r2SCAN+rVV10 run on hydroxylated monoclinic ZrO2(001), with 7.5 bridging OH per nm², reaction O-H* + HfCp(NMe2)3 → O-Hf(C5H5)(NMe2)2* + HNMe2 (first ligand exchange), cell area 1.07 nm² (remark: this method missed its lab check on barriers; crowded by its periodic images; includes a rearrangement after desorption) finished: overall kinetic barrier (largest E_later − E_earlier over all pairs of states, counting desorption) = 0.22 eV
optB88-vdW//rev-vdW-DF2 run on AlBrCl3* -> AlCl3* + Br* on γ-TiAl(110) with Al termination (remark: the same calculation in rev-vdW-DF2 missed its lab check) finished: transition-state energy relative to the adsorbed reactant = 0.79 eV
HSE06-D3//r2SCAN+rVV10 run on trimethylaluminum on Si(100)(2×1) with each dimer atom capped by one F, intact molecule, surface coverage 0.85 nm^-2 (remark: not checked against measurements; counts from the monomer, though the vapour can be largely dimers; at best metastable, as a reacted form is lower in r2SCAN+rVV10) finished: binding energy to the surface (negative if bound) = -0.61 eV
LAK on r2SCAN geometries run on InGaZnO4 (amorphous, quench rate = 270 K/ps), In atom (bonded to 5 O and 1 H; to 5 O without the defect; 1.98 Å from the defect) at interstitial H (charge -1; as H on metal; nearest metals Zn at 1.7 Å, In at 2.0 Å, Zn at 2.1 Å, Ga at 2.7 Å and Ga at 3.4 Å) (remark: such values missed their lab check, which had only other elements; a learned potential made the glass; usually not the lowest form at this charge) finished: ¹¹⁵In quadrupolar coupling constant C_Q = -113 MHz
ωB97X-D3(BJ) run on gaseous AlH2(PH3)⁺, singlet, cation of: dihydrido(phosphine)aluminium finished: zero-point energy E_ZP = 1.109 eV, min. harmonic vib. freq. = 18 cm⁻¹, largest harmonic wavenumber = 2558 cm⁻¹
r2SCAN+rVV10 run on W(110) (clean surface), (cyclopentadienyl)tris(dimethylamido)hafnium adsorbed on a full inhibitor layer of acetylacetone (enol) (bound by Hacac → C5H7O2* + ½ H2; 2.7 per nm²), less one molecule per cell,, surface cell area 1.48 nm² (remark: not checked against measurements) finished: adsorption energy for molecular (undissociated) adsorption, negative if favourable = -2.21 eV
CCSD(T)//ωB97X-D3(BJ) run on gaseous CH3CF=CH2, name: 2-fluoropropene finished: ionisation energy (vertical) = 10.06 eV, adiabatic IE = 9.64 eV
a collision-limit estimate on PBE0-D3(BJ) with Lindemann falloff run on gas-phase reaction SiHCl3 → SiHCl2 + Cl (remark: not checked against measurements) finished: decadic logarithm of the maximum rate coefficient in s⁻¹ at 300 °C in 100 Pa of N2 = -25.0
optB88-vdW//rev-vdW-DF2 run on HF adsorbed on F-precovered Mo(110) with 10.7 F atoms per nm², supercell area of 1.12 nm² (remark: the same calculation in rev-vdW-DF2 missed its lab check on clean surfaces; an adsorbed state may be short-lived; the layer has a lower arrangement that the search missed) finished: ΔE_ads (negative for stable adsorption) = -0.53 eV, ΔΔE_ads vs. clean surface (positive = weaker binding) = -0.20 eV
transition-state theory on ωB97M(2)//PBE0-D3(BJ) run on gas-phase reaction Si(tBu)(NMe2)3 → SiH(NMe2)3 + Me2C=CH2 (remark: not checked against measurements) finished: log10 k∞ (s⁻¹) at 200 °C = -27.7, log10 k∞ (s⁻¹) at 300 °C = -20.7, log10 k∞ (s⁻¹) at 400 °C = -15.7
r2SCAN run on titanium nitride TiN (space group Fm-3m), under [111] uniaxial tensile stress (remark: this method missed its lab check; in r2SCAN an instability sets in before the peak) finished: ideal tensile strength (ITS, first local maximum in true stress) = 112.3 GPa, ratio of theoretical strength to Young's modulus (σ_th/E) = 0.245
r2SCAN+rVV10 run on a-TiO2 with an OH site density of 4.1 sites/nm², tricarbonyl(trimethylenemethane)ruthenium adsorbed on a full inhibitor layer of bis(dimethylamino)dimethylsilane (bound by SiMe2(NMe2)2 + H* → SiC4H12N* + C2H7N; 2.0 per nm²), surface cell area 1.46 nm² (remark: one patch of a glass that a learned potential made) finished: shortest H(molecule)–H(inhibitor) distance = 2.21 angstrom, Δz of the precursor's Ru from the undisturbed layer's top heavy atom, positive above it = 0.3 angstrom, sum of the Bader net atomic charges over the adsorbed molecule = -0.03 e
rev-vdW-DF2 run on reaction tmm* → CH2C(CH)CH2* + H* on Mo/N-terminated β-Mo2N(001), tmm: trimethylenemethane (remark: not checked against measurements; the program warned about an electronic state) finished: Δ_rE for separately adsorbed species = -0.02 eV
RPBE//rev-vdW-DF2 run on bond-breaking step that turns adsorbed N(CH3)2 into adsorbed CH3NCH2 plus hydrogen adatom on Al/Ir-terminated IrAl(110) finished: transition-state energy relative to the adsorbed reactant = 0.48 eV
r2SCAN+rVV10 run on wurtzite AlN with 8.33% Sc on the cation sublattice, film orientation (0001), -1% biaxial strain, single quasi-random Al44Sc4N48 supercell, mono-domain (remark: not checked against measurements) finished: elastic modulus C11 = 395 GPa, elastic modulus C12 = 157 GPa, elastic modulus C13 = 120 GPa, elastic modulus C33 = 359 GPa, elastic modulus C44 = 111 GPa
r2SCAN with HSE06 band edges run on alpha-quartz SiO2, Gd substituting for Si, under the most favourable growth conditions for the dopant, Δμ_Gd = -8.32 eV and Δμ_Si = -6.86 eV relative to the elemental phases (remark: not converged with the cell's size; the guest's 4f shell is frozen; not checked against measurements) finished: formation energy in the +1 charge state with the Fermi level at the valence band maximum = 3.26 eV, formation energy in the -1 charge state with the Fermi level at the valence band maximum = 6.63 eV, formation energy for E_F in the middle of the band gap = 2.73 eV
r2SCAN run on amorphous In-Zn oxide (In:Zn = 1:2), In atom (neighbours O at 2.06, 2.08, 2.14, 2.19 and 2.20 Å; nearest metal In at 3.19 Å; 2.48 Å from the defect) at interstitial H (charge 0; as H on metal; nearest metals Zn at 1.7 Å, In at 2.1 Å, In at 2.5 Å, Zn at 2.9 Å and Zn at 3.0 Å) (remark: a learned potential made the glass; the structure isn't a minimum in HSE06; this form is never the stable one in HSE06) finished: s-projected atomic spin population (PAW sphere) = -0.002 electrons, atomic p spin population (PAW sphere) = -0.002 electrons, d contribution to the atomic spin moment inside the PAW sphere = 0.001 electrons
rev-vdW-DF2 run on surface-bound CH3C(C)CH3 on silicon-terminated TaSi2(10-12) finished: sum of net atomic Bader charges over the adsorbate = -2.05 e, ΔΦ_ads at an area of 1.53 nm² per adsorbate = -0.22 eV, wavenumber of the stiffest harmonic adsorbate mode = 3003 cm⁻¹
scalar-relativistic Hartree-Fock run on free pair of neutral nitrogen and thallium atoms, head-on impact, CM-frame energies, lowest electronic state obtained (remark: not checked against measurements) finished: closest-approach distance at 300 eV = 0.695 angstrom, closest-approach distance at 1000 eV = 0.4837 angstrom, closest-approach distance at 3000 eV = 0.323 angstrom
r2SCAN on HSE06 geometries run on bixbyite In2O3 (space group Ia-3), Ge on In's site next to interstitial F, charge +1, spin 1/2, on the In site with 6 O at a mean 2.18 Å, about C1 symmetry, nucleus: O with 1 Ge at 1.89 Å and 2 In at 2.29 to 2.37 Å, with the most spin (remark: a lower, rearranged state exists) finished: ¹⁷O nuclear quadrupole coupling e²Qq/h = -10.4 MHz, spin density integrated over the atom's Voronoi cell = 0.742 electrons
ωB97M-V/SMD//B3LYP-D4 with no outer waters run on formation of the neutral aqueous complex [CdCl2(H2O)4] from [CdCl(H2O)5]⁺ and Cl⁻ with release of H2O (remark: this method missed its lab check; the method's mean absolute error on like measurements is 8.1 log units) finished: log K for binding at 25 °C = 8.1, ΔG° of reaction at 25 °C = -46.1 kJ/mol
RPBE + defect scattering theory run on Ru2Al3 (space group I4/mmm), off-center F on Ru's site (remark: not checked against measurements) finished: Δρ_0,avg/c in the dilute limit = 37.7 μΩ cm per at.%
PBE0-D3(BJ)//ωB97X-D3(BJ) run on gas-phase dissociative electron attachment e⁻ + MgH(OiPr) → MgH⁻ + OiPr (remark: not checked against measurements) finished: thermochemical threshold at 0 K = 3.15 eV
PBEsol + Boltzmann transport with electron-phonon scattering run on Ga (space group Cmce), axes a < c < b (remark: the phonons aren't converged) finished: ρ_ph along the a axis at 295 K = 6.74 μΩ·cm, electrical resistivity due to phonon scattering at 295 K, current along b = 43.9 μΩ·cm, phonon-limited electrical resistivity along c at 295 K = 16.0 μΩ·cm, phonon-limited resistivity 3/Tr(σ) at 295 K = 12.8 μΩ·cm, phonon-limited electron mean free path at 295 K, calculated as ρλ divided by the phonon-limited resistivity = 12.3 nm
HSE06 on r2SCAN+rVV10 geometries run on wurtzite Al0.75Sc0.25N with 6.25% Zn on the cation sublattice compensated by V_N on 2.08% of N sites, zero pressure, single Al33Sc12Zn3N47 SQS realization, lowest switching path found with all atoms free to move independently, 48 f.u. (remark: not checked against measurements) finished: ΔE_sw (switching barrier) = 71.9 meV per formula unit
HSE06 run on O_i in an Pt(111)/a-SiO2/Pt(111) stack, in the electrode, 3.9 Å from interface 1, 9.9×10¹³ cm⁻² (remark: one site in one model; run without spin) finished: Bader effective charge of the O atom (negative = electrons gained) = -0.82 e
r2SCAN run on amorphous indium gallium oxide with an atomic In:Ga ratio of 2:1, O atom (neighbours Ga at 1.86 Å (which has 4 O), In at 2.14 Å (5 O), In at 2.24 Å (7 O), In at 2.26 Å (4 O); 2.97 Å from the defect) at an O vacancy (charge +1; the missing O was bonded to 2 In and 1 Ga; nearest metals In at 1.8 Å, In at 2.1 Å, Ga at 2.6 Å, Ga at 3.2 Å and Ga at 3.4 Å) (remark: not checked against measurements; a learned potential made the glass; this form is never the stable one in HSE06) finished: oxygen-17 isotropic hyperfine coupling (HFC) = -44.4 MHz, ¹⁷O hyperfine principal value (smallest in magnitude) = -37.1 MHz, intermediate-magnitude principal value of the ¹⁷O hyperfine tensor = -37.3 MHz, principal value of A(¹⁷O) with the largest magnitude = -58.9 MHz
transition-state theory on rev-vdW-DF2//r2SCAN+rVV10 run on aminated (001) surface of monoclinic HfO2 with bridging NH2 and OH densities of 3.8 and 3.8 nm⁻², respectively, reaction NH2* + BuSH → SBu* + NH3 (BuSH = butanethiol), in-plane cell area 1.06 nm², pressure of the gas 10 Pa (remark: not checked against measurements; the slab has a lower form) finished: E_a,des of the gaseous product at 250 °C (Arrhenius) = 0.37 eV, decadic logarithm of the rate constant for release of the gaseous product from the surface in s⁻¹ at 250 °C = 12.7
r2SCAN run on zinc selenide ZnSe (space group F-43m), Cd substituting for Zn at the (111) coherent twin boundary, rotation twin, q = 0 finished: Bader charge on Cd at the site closest to the fault plane = 0.80 e, nearest-neighbour distance of Cd at the site closest to the fault plane = 2.614 angstrom, cadmium Bader net charge away from the fault (bulk-like site) = 0.80 e, nearest-neighbor distance of Cd far from the fault = 2.611 angstrom, defect relaxation volume away from the fault, in the bulk-like region = 11.0 Å^3
ωB97M-V/SMD//B3LYP-D4 with 12 explicit outer waters run on the aqueous equilibrium [Ga(H2O)6]³⁺ + C6H4O2²⁻ ⇌ [Ga(C6H4O2)(H2O)4]⁺ + 2 H2O, ligand, in any protonation state: catecholate (remark: this method missed its lab check; the method's mean absolute error on like measurements is 1.8 log units) finished: log K for binding at 25 °C = 22.2, ΔG° of reaction at 25 °C = -126.6 kJ/mol
transition-state theory on optB88-vdW//r2SCAN+rVV10 run on a-Ta2O5 with an OH site density of 4.7 sites/nm², reaction O-H* + RuCpEt(CO)2 → O-RuEt(CO)2* + CpH (RuCpEt(CO)2 = dicarbonyl(cyclopentadienyl)(ethyl)ruthenium), in-plane cell area 1.27 nm², pressure of the gas 10 Pa (remark: r2SCAN+rVV10 missed its lab check on sticking probabilities; one patch of a glass that a learned potential made; the slab has a lower form; with estimated vibrations) finished: log10(k/s⁻¹) from the adsorbed state at 250 °C = 0.3
LDA run on wurtzite GaN with 16.7% Zn and 16.7% Ti on the cation sublattice, (0001) film, -2% biaxial strain, one Ga32Zn8Ti8N48 SQS (remark: not checked against measurements) finished: ε_⊥(0) relative to c at fixed strain = 11.36, static relative permittivity ε_r along c at constant strain = 12.96